First-principles data

Compound & Symmetry & Theory & Result \\
\hline
CdK₂O₂ & #60 & r2SCAN meta-GGA & lattice thermal conductivity in its best direction at 300 K by the Boltzmann equation in r2SCAN 2.41 W/(m K) \\
O₁₆Sn₇Ti & #71 & r2SCAN meta-GGA & lattice thermal conductivity in its best direction at 300 K by the Boltzmann equation in r2SCAN 24.69 W/(m K); rise in the lattice thermal conductivity in r2SCAN at 300 K with one isotope of each element 3.02 % \\